At the HSE06 ΔSCF on r2SCAN geometries level, a Ga atom (neighbours O at 1.79, 1.83 and 1.88 Å; H at 1.57 Å; nearest metal Ga at 3.00 Å; 1.57 Å from the defect) at interstitial H (charge -1; as H on metal; nearest metals Ga at 1.6 Å, In at 2.3 Å, Zn at 2.7 Å, Ga at 3.0 Å and Ga at 3.0 Å) in amorphous InGaZnO4 of low density (4.75 g/cm³) (remark: not checked against measurements; a learned potential made the glass; usually not the lowest form at this charge; includes a lasting rearrangement of the glass; without the cell's charged background, about 0.2 eV higher per unit of positive charge) shows a core-level Ga 2p binding-energy shift (relative to its element's mean in the defect-free film) of -0.55 eV.
According to transition-state theory on r2SCAN+rVV10, MoF6 adsorbed on a full inhibitor layer of butylphosphonic acid (bound by BuPO3H2 + OH* → PC4H10O3* + H2O; 3.4 per nm²), less one molecule per cell, on a-SiO2 (4.1 OH/nm²) (1.45 nm² cell) (remark: not checked against measurements; one patch of a glass that a learned potential made; the slab has a lower form; with estimated vibrations) has a Arrhenius activation energy of molecular desorption (400 °C) of 1.02 eV, a log10 of the prefactor of molecular desorption in s⁻¹ (400 °C) of 18.0, a log10 of the rate constant of molecular desorption in s⁻¹ (250 °C) of 8.2, a log10 of the rate constant of molecular desorption in s⁻¹ (400 °C) of 10.4 and a log10 of the rate constant of molecular desorption in s⁻¹ (550 °C) of 11.8.